DFT results

- bare Rh(111) surface, Si atom (in ClSi; bonded to Cl, and to 3 Rh of the surface) of reacted SiH3Cl (split into ClSi (on Rh) and 3 × H (on Rh)), surface coverage 1.01 nm⁻²: PBEsol ΔSCF on r2SCAN+rVV10 geometries (remark: not checked against measurements; other products may be lower) core-level Si 2p3/2 binding-energy shift (relative to Si bonded to 3 H and Cl in gaseous SiH3Cl, after adding the adsorbate-free surface's work function) -2.87 eV
- silanol-terminated SiO2 (α-cristobalite, (101) face) with 4.9 single ≡Si–OH sites per nm², Si atom (in C2H6O2Si; bonded to 2 O, and to O of the surface) of the adsorbed product of the step O-Si(nPr)(OMe)2* + H → O-Si(OMe)2* + C3H8 (earlier: Si(nPr)(OMe)3 binds at O-H and loses OMe as MeOH), surface coverage 0.61 nm⁻²: PBEsol ΔSCF on r2SCAN+rVV10 geometries (remark: not checked against measurements; the product may have lower forms) core-level Si 2p3/2 binding-energy shift (relative to Si bonded to 3 O and C in gaseous Si(nPr)(OMe)3) 1.14 eV